[OFR2] Cu2 S1 Y2 in P-6m2: cell volume per atom = 20.0 Å3/atom
[HSE06] Pd1 Ta5 in C2/m: mean density of states in a window of roughly ±0.2 eV centred on E_F = 0.557 states/eV per atom
[HSE06] Fe6Ga2N in Fm-3m (remark: doubtful): cell volume per atom = 12.5 Å3/atom
[PBEsol] Cd2 K2 Sr1 Te4 in C2/m, under biaxial strain of -0.8% in the (010) plane: calculated E_g^dir = 1.215 eV